1. a-SiO2 (4.1 OH/nm²), MoF6 adsorbed on a full inhibitor layer of butylphosphonic acid (bound by BuPO3H2 + OH* → PC4H10O3* + H2O; 3.4 per nm²), less one molecule per cell,, slab cell with a surface area of 1.45 nm²: transition-state theory on rev-vdW-DF2//r2SCAN+rVV10 (remark: not checked against measurements; one patch of a glass that a learned potential made; the slab has a lower form; with estimated vibrations) molecular desorption activation energy from the local Arrhenius slope at 400 °C 0.71 eV, log10 k_des (k_des in s⁻¹) for desorption of the intact molecule at 250 °C 11.2, log10 k_des (k_des in s⁻¹) for desorption of the intact molecule at 400 °C 12.7